Computed values

Task: estimate the r2SCAN+SOC result for the (100) surface of MgRu2Sn2 [P4/mbm] (3.7 Å film) (remark: doubtful: it includes the strain energy of another functional's geometry).
Answer: surface formation energy 1.69 J/m²

Q: What does GGA-PBEsol give for the (100) intermetallic Au$_{3}$CuIn surface [Pmmn, orthorhombic] (8.3 Å film)?
A: The surface formation energy is 0.97 J/m².